Computed values

formula & space group & theory & result \\
\hline
Hf3Ta2C4 & P-3m1 & r²SCAN & ρ_calc 13.49 g/cc; signed distance to the hull of all other phases (positive above) 5 meV per atom; atomization energy per atom 8.22 eV/atom; density of states at the Fermi energy 0.20 per eV per atom \\
Ba3SrPb2Ti2O12 & R-3 & r²SCAN & ρ_calc 7.16 g/cc; signed distance to the hull of all other phases (positive above) 26 meV per atom; atomization energy per atom 5.50 eV/atom \\
Ti3Zn & Pm-3m & r²SCAN & ρ_calc 5.38 g/cc; signed distance to the hull of all other phases (positive above) 22 meV per atom; atomization energy per atom 3.99 eV/atom; density of states at the Fermi energy 0.91 per eV per atom \\
BiScHf2O8 & P2 & r²SCAN & ρ_calc 8.24 g/cc \\
InZn2Mg2NS4 & P3m1, trigonal & r²SCAN & ρ_calc 4.02 g/cc; signed distance to the hull of all other phases (positive above) 36 meV per atom; atomization energy per atom 3.58 eV/atom; density of states at the Fermi energy 0.04 per eV per atom \\
AlCuSrSi2S7 & P31, trigonal & r²SCAN & ρ_calc 2.90 g/cc; signed distance to the hull of all other phases (positive above) 67 meV per atom; atomization energy per atom 4.35 eV/atom \\
TaOs4Al3 intermetallic & Im-3m, cubic & r²SCAN & ρ_calc 14.99 g/cc; signed distance to the hull of all other phases (positive above) 49 meV per atom; atomization energy per atom 6.92 eV/atom; density of states at the Fermi energy 0.60 per eV per atom \\
NiZnAl2 intermetallic & P42/mnm, tetragonal & r²SCAN & ρ_calc 4.97 g/cc; signed distance to the hull of all other phases (positive above) 59 meV per atom; atomization energy per atom 3.67 eV/atom; density of states at the Fermi energy 0.19 per eV per atom \\
Y2Zr2Cu2O (yttrium zirconium copper oxide) & I4/mmm, tetragonal & r²SCAN & ρ_calc 6.18 g/cc; signed distance to the hull of all other phases (positive above) 29 meV per atom; atomization energy per atom 5.34 eV/atom; density of states at the Fermi energy 0.18 per eV per atom \\
Ti6AgIn & Amm2 & r²SCAN & ρ_calc 5.92 g/cc; signed distance to the hull of all other phases (positive above) 81 meV per atom; atomization energy per atom 4.21 eV/atom; density of states at the Fermi energy 0.71 per eV per atom \\
Y2ScAlO6 (yttrium scandium aluminum oxide) & P42, tetragonal & r²SCAN & ρ_calc 5.10 g/cc; signed distance to the hull of all other phases (positive above) 88 meV per atom; atomization energy per atom 6.97 eV/atom \\
ZrHf3MgCa3O12 & P1, triclinic & r²SCAN & ρ_calc 6.45 g/cc; signed distance to the hull of all other phases (positive above) 45 meV per atom; atomization energy per atom 6.90 eV/atom \\